Simulation summary

| Compound | Space group | Functional | Result |
|---|---|---|---|
| YSc<sub>2</sub>MgCu<sub>4</sub> | R-3m | DFT (r2SCAN) | imaginary part of the interband dielectric function at 0.5 eV 102; imaginary part of the interband dielectric function at 0.75 eV 68; imaginary part of the interband dielectric function at 1 eV 38; imaginary part of the interband dielectric function at 1.25 eV 21; imaginary part of the interband dielectric function at 1.5 eV 11; imaginary part of the interband dielectric function at 2 eV 9.7 |
| Ca<sub>2</sub>Zn<sub>3</sub>Ga | Fmmm | DFT (r2SCAN) | imaginary part of the interband dielectric function at 3 eV 4.6; imaginary part of the interband dielectric function at 5 eV 5.1 |
| Ca<sub>3</sub>Au<sub>2</sub>In | P4/mmm | DFT (r2SCAN) | imaginary part of the interband dielectric function at 3 eV 6.7; imaginary part of the interband dielectric function at 5 eV 4.5 |
| Ag<sub>2</sub>InAl | Pmm2 | DFT (r2SCAN) | imaginary part of the interband dielectric function at 0.5 eV 55; imaginary part of the interband dielectric function at 0.75 eV 72; imaginary part of the interband dielectric function at 1 eV 56; imaginary part of the interband dielectric function at 1.25 eV 38; imaginary part of the interband dielectric function at 1.5 eV 29; imaginary part of the interband dielectric function at 2 eV 21 |
| Mg<sub>2</sub>Ir<sub>3</sub>Sn | Cmmm | DFT (r2SCAN) | imaginary part of the interband dielectric function at 3 eV 13; imaginary part of the interband dielectric function at 5 eV 7.2 |
| ScMg<sub>4</sub>Au<sub>5</sub> | P4/mmm | DFT (r2SCAN) | imaginary part of the interband dielectric function at 3 eV 5.4; imaginary part of the interband dielectric function at 5 eV 3.2 |
| Sc<sub>2</sub>CuGa<sub>2</sub> | P4/mbm | DFT (r2SCAN) | imaginary part of the interband dielectric function at 3 eV 9.0; imaginary part of the interband dielectric function at 5 eV 10 |
| La<sub>2</sub>Au<sub>3</sub>Ga | Imm2 | DFT (r2SCAN) | imaginary part of the interband dielectric function at 0.5 eV 89; imaginary part of the interband dielectric function at 0.75 eV 45; imaginary part of the interband dielectric function at 1 eV 39; imaginary part of the interband dielectric function at 1.25 eV 23; imaginary part of the interband dielectric function at 1.5 eV 15; imaginary part of the interband dielectric function at 2 eV 12 |
| MgPdAg<sub>2</sub> | P4/mmm | DFT (r2SCAN) | imaginary part of the interband dielectric function at 3 eV 8.3; imaginary part of the interband dielectric function at 5 eV 3.8 |
| La<sub>2</sub>Ru<sub>2</sub>In | C2/c | DFT (r2SCAN) | imaginary part of the interband dielectric function at 3 eV 16; imaginary part of the interband dielectric function at 5 eV 7.6 |
| La<sub>4</sub>MgZn<sub>5</sub> | P4/mmm | DFT (r2SCAN) | imaginary part of the interband dielectric function at 0.5 eV 92; imaginary part of the interband dielectric function at 0.75 eV 53; imaginary part of the interband dielectric function at 1 eV 45; imaginary part of the interband dielectric function at 1.25 eV 35; imaginary part of the interband dielectric function at 1.5 eV 32; imaginary part of the interband dielectric function at 2 eV 20 |
| Sc<sub>2</sub>Ru<sub>3</sub>Sn | P-3m1 | DFT (r2SCAN) | imaginary part of the interband dielectric function at 3 eV 13; imaginary part of the interband dielectric function at 5 eV 13 |
| SrCaNi2P2 | P-3m1 | DFT (r2SCAN) | imaginary part of the interband dielectric function at 3 eV 4.8; imaginary part of the interband dielectric function at 5 eV 5.8 |
| Pt<sub>2</sub>Te | Cmcm | r2SCAN+rVV10 | imaginary part of the interband dielectric function at 0.5 eV 68; imaginary part of the interband dielectric function at 0.75 eV 59; imaginary part of the interband dielectric function at 1 eV 49; imaginary part of the interband dielectric function at 1.25 eV 34; imaginary part of the interband dielectric function at 1.5 eV 26; imaginary part of the interband dielectric function at 2 eV 19 |
| FeRuSi<sub>2</sub> | Pmma | DFT (r2SCAN) | imaginary part of the interband dielectric function at 0.5 eV 34; imaginary part of the interband dielectric function at 0.75 eV 23; imaginary part of the interband dielectric function at 1 eV 20; imaginary part of the interband dielectric function at 1.25 eV 16; imaginary part of the interband dielectric function at 1.5 eV 14; imaginary part of the interband dielectric function at 2 eV 14 |
| Ca<sub>2</sub>AgAuP<sub>2</sub> | P-6m2 | DFT (r2SCAN) | imaginary part of the interband dielectric function at 3 eV 16; imaginary part of the interband dielectric function at 5 eV 7.4 |